Simulation summary

| Compound | Symmetry | System | Method | Remark | Formation energy [eV atom⁻¹] | measured |
|---|---|---|---|---|---|---|
| Mn3V2Ti3 | Immm, #71 | - | SOGGA | doubtful: it includes the strain energy of another functional's geometry | -0.2 | - |
| RuPt9Mg2 | P4/mmm, #123 | - | vdW-DF2 | doubtful: it includes the strain energy of another functional's geometry | -0.3 | - |
| Al4Ni5W | P4/mmm, #123 | - | HSE | - | -0.5 | - |
| PdWS2Se2 | P-3m1 | - | DFT-LDA | doubtful: it includes the strain energy of another functional's geometry | -0.3 | - |
| ZnSe | - | initially R3m | PET-MAD-S 1.6 (machine-learned potential) | - | -0.9 | formation enthalpy -164.5 kJ/mol (α, 298.15 K, vapour pressure) |
| Ti3FeCu | Fmmm | - | GGA-PBEsol | - | -0.1 | - |
| Cd3MgO | Pm-3m | - | HSE | - | -0.1 | - |
| MoSr3Se6 | P2_1/c, #14 | - | r²SCAN | - | -1.4 | - |
| HgPbTe2 | C2/m, #12 | C2/m ordered phase | GGA-PBEsol | - | -0.2 | - |
| PbZn3S2Se2 | Cmm2 | - | PBEsol+D3 | doubtful: it includes the strain energy of another functional's geometry | -0.6 | - |
| NbS2 | Pa-3, #205 | - | MACE-MPA-0 (machine-learned potential) | doubtful: it includes the strain energy of another functional's geometry | -0.6 | NbS2 (phase not stated): formation enthalpy -356 kJ/mol (298.15 K) |
| Ag3Ca3SbP2 | P-6, #174 | - | PET-MAD-S 1.6 (machine-learned potential) | - | -0.8 | - |
| AuCs2I3Br2 | P-1, #2 | - | r²SCAN | - | -1.2 | - |
| C6H9BF3NO | P2_1/c, #14 | - | r²SCAN+D3(BJ) | - | -0.8 | - |
| Sn2AuPdLa | P4/nmm, #129 | - | r²SCAN | - | -0.8 | - |
| Mn2V2Cr3Ru | Pmmm | - | DFT-LDA | doubtful: it includes the strain energy of another functional's geometry | 0.0 | - |
| Pt5V | P4/mmm, #123 | - | optB86b-vdW | doubtful: it includes the strain energy of another functional's geometry | -0.3 | - |
| Hg4MgSe2Te3 | I-4m2, #119 | - | SG4 | - | -0.3 | - |
| Y2Zn2Tl | P4/mbm | - | HSE | - | -0.4 | - |
| MnPbBaO4 | I4mm, #107 | - | GGA-PBEsol | doubtful: it relaxed to a cell whose proportions differ from the given one's by over 8% | -1.9 | - |
| ZnHgSSe | P6_3mc, #186 | - | WC | doubtful: it includes the strain energy of another functional's geometry | -0.4 | - |
| BAl3SbAs3 | P3m1, #156 | - | HSE | doubtful: it includes the strain energy of another functional's geometry | -0.2 | - |
| Al2In3As5 | R3m, #160 | - | PET-OMat-S (machine-learned potential) | - | -0.3 | - |
| HfMgF6 | P-31c, #163 | - | GGA-PBEsol | doubtful: two programs disagree under PBEsol | -3.7 | - |